{"compound": "WMo3Se6Te2", "space_group": "Imm2", "system": "neutral W-on-Se antisite (site 1 of 3), 24-atom cell, from the pure elements", "method": "hybrid DFT (HSE06)", "remark": "doubtful: it includes the strain energy of another functional's geometry", "E_form [eV]": 6.13}
{"compound": "AlIn2BSb4", "space_group": "P1, #1", "system": "neutral boron vacancy defect, 32-atom cell, from the pure elements", "method": "DFT-PBEsol", "E_form [eV]": -1.54}
{"compound": "Cd7Se5Te2", "space_group": "I-4m2, #119", "system": "neutral tellurium vacancy defect, 28-atom cell, from the pure elements", "method": "hybrid DFT (HSE06)", "E_form [eV]": 2.75}
{"compound": "Ga4N3As", "space_group": "Pm, #6", "system": "neutral gallium antisite on the arsenic site, 32-atom cell, from the pure elements", "method": "hybrid DFT (HSE06)", "remark": "doubtful: it includes the strain energy of another functional's geometry", "E_form [eV]": 0.87}
{"compound": "AlIn3Ag4Sr2", "space_group": "P-4m2, #115", "system": "neutral silver self-interstitial, 30-atom cell, from the pure elements", "method": "SOGGA11", "remark": "doubtful: it includes the strain energy of another functional's geometry", "E_form [eV]": 1.73}
{"compound": "Zn4SrSi3", "space_group": "P4/mmm, #123", "system": "neutral zinc vacancy defect, 32-atom cell, from the pure elements", "method": "hybrid DFT (HSE06)", "remark": "doubtful: it includes the strain energy of another functional's geometry", "E_form [eV]": 0.76}
{"compound": "gunningite (H2ZnSO5)", "system": "neutral oxygen vacancy defect (next to 1 H and 1 S), 36-atom cell, from the pure elements", "method": "DFT (r2SCAN)", "E_form [eV]": 3.10}
{"compound": "Ga5In2As6Sb", "space_group": "Imm2, #44", "system": "neutral arsenic vacancy defect (site 6 of 6), 28-atom cell, from the pure elements", "method": "DFT-PBEsol", "E_form [eV]": 2.51}